DFT results

ωB97M-V//ωB97X-D3(BJ) run on gaseous CoH(NH2)(CO)2(NO) (remark: spin-contaminated; a species has a lower, rearranged form) finished: ΔEST (triplet minus singlet) = 29.2 kJ/mol